First-principles data

hybrid DFT (HSE06) gives CdCr2VO6 in R3 (+3% uniaxial deformation along [11-20], cell otherwise fixed) a total magnetic moment per atom of 0.70 μB/atom.

DFT (PBEsol) predicts that CoPd3Ni4 in P4/mmm has a total magnetic moment per atom of 0.70 μB/atom.

rVV10 gives RuPtAgAl in F-43m a total magnetic moment per atom of 0.20 μB/atom.

DFT (r2SCAN) gives RhCo3Ni2Ga6 in I4/mmm (-1.5% biaxial strain in the (110) plane) a total magnetic moment per atom of 0.28 μB/atom.

hybrid DFT (HSE06) gives Ac2CrAlO6 in P4/mmm (remark: not the ground state) a total magnetic moment per atom of 0.30 μB/atom.

AM05 predicts that VMn2Ge in P4/mmm (+2.4% biaxial strain in the (100) plane) has a total magnetic moment per atom of 0.23 μB/atom.

hybrid DFT (HSE06) predicts that Fe5Ge2 in Ibam ((001) in-plane biaxial strain of -1%) has a total magnetic moment per atom of 1.93 μB/atom.

DFT (r2SCAN) predicts that GdYSb2 in R-3m has a total magnetic moment per atom of 1.75 μB/atom.

DFT (r2SCAN) gives Ag2Sb2MnSe6 in C2/c a total magnetic moment per atom of 0.36 μB/atom.

hybrid DFT (HSE06) gives Hf2TiRuO8 in C2/m a total magnetic moment per atom of 0.17 μB/atom.

AM05 predicts that Nb3Co in P4/mmm (at the lattice parameters of Nb3Ru) has a total magnetic moment per atom of 0.23 μB/atom.

hybrid DFT (HSE06) gives CuZnS2O8 in C2/m a total magnetic moment per atom of 0.08 μB/atom.